crystal & system & method & remark & trap level E$_t$(+2/+1) measured from E$_V$ of the WSe$_2$ monolayer [eV] & trap level E$_t$(+1/0) measured from E$_V$ of the WSe$_2$ monolayer [eV] \\
\hline
complex of one oxygen vacancy and 2 hydrogen atoms near the interface of amorphous Al$_2$O$_3$ on single-layer WSe$_2$ & 1.7 angstroms inside the Al$_2$O$_3$ (amorphous) from interface 1 & HISS & one site in one model; a metastable level in HSE06; includes a wider rearrangement of the stack; the same calculation in HSE06 missed its lab check & 1.54 & 0.32 \\